DFT results

* NbTiCN (P4/mmm, no. 123): PET-OMat-S (machine-learned potential) (remark: without LO-TO splitting) highest optical phonon frequency at Γ 574 cm⁻¹
* W3Nb2 (C2/m, no. 12): SevenNet-0 (machine-learned potential) (remark: without LO-TO splitting) highest optical phonon frequency at Γ 189 cm⁻¹
* PdSeS (P21/c, no. 14): PET-MAD-S 1.6 (machine-learned potential) (remark: doubtful: it relaxed to a cell whose proportions differ from the given one's by over 8%; without LO-TO splitting) highest optical phonon frequency at Γ 450 cm⁻¹
* AlGa4P4As (Imm2, no. 44): DFT (PBEsol) (remark: without LO-TO splitting) highest optical phonon frequency at Γ 433 cm⁻¹
* MoW2GeSi5 (Cm, no. 8): PET-OMat-S (machine-learned potential) (remark: without LO-TO splitting) highest optical phonon frequency at Γ 413 cm⁻¹
* Cu2SrN2 (P2/m, no. 10): MACE-MPA-0 (machine-learned potential) (remark: without LO-TO splitting) highest optical phonon frequency at Γ 677 cm⁻¹
* WMo6 (C2/m): EAM (force field) (remark: without LO-TO splitting) highest optical phonon frequency at Γ 272 cm⁻¹
* ordered Si1.5Ge0.5C (Imm2, no. 44): PET-OMAD-S (machine-learned potential) (remark: without LO-TO splitting) highest optical phonon frequency at Γ 751 cm⁻¹
* TiHfN (Cmmm, no. 65): MACE-MPA-0 (machine-learned potential) (remark: without LO-TO splitting) highest optical phonon frequency at Γ 568 cm⁻¹
* Hf3Zr (P-6m2): DFT (PBE) (remark: without LO-TO splitting) highest optical phonon frequency at Γ 129 cm⁻¹
* TiNiS2 (Imm2): MACE-MPA-0 (machine-learned potential) (remark: without LO-TO splitting) highest optical phonon frequency at Γ 303 cm⁻¹
* Fe2CsSiAs (I4mm, no. 107): MACE-MPA-0 (machine-learned potential) (remark: without LO-TO splitting) highest optical phonon frequency at Γ 333 cm⁻¹